Computed values

r2SCAN run on GaAl2Ir3Sr3Ba3 (Cm, #8) finished: aggregate compressional wave velocity V_P = 2.534 km s⁻¹, aggregate shear-wave velocity V_S = 1.169 km s⁻¹, Debye temperature derived from elastic moduli = 119.8 K
PBEsol run on Mg5Ag4Cu (P4/mmm), (101) surface, 12.6 Å film finished: vacuum work function = 3.8 eV
r2SCAN+SOC run on Al3Ag (110) surface (P4/nmm, #129), 4.1 Å film (remark: doubtful: it includes the strain energy of another functional's geometry) finished: surface energy γ = 1.1 J m-2
r2SCAN run on Co4Pt5Ni4 (I4/m) (remark: doubtful: it includes the strain energy of another functional's geometry) finished: E_f = -0.1 eV/atom
PBEsol run on Ni5In3Sn2 (Cmcm), (110) surface, 7.9 Å film finished: N(E) within ~0.2 eV of E_F = 0.602 states/eV per atom
optB88-vdW run on InPd7Sb2As2 (C2/m, #12), Ga substitutional on As, 1 in 8 (remark: doubtful: it includes the strain energy of another functional's geometry) finished: substitution energy E_sub = 0.1 eV
PBEsol run on ordered CsRb0.5KLi0.5Bi (R3m, #160) finished: E_f = -0.4 eV/atom
PBEsol run on IrSb2 (P21/c), (001) surface, 12.2 Å film finished: surface energy γ = 1.1 J m-2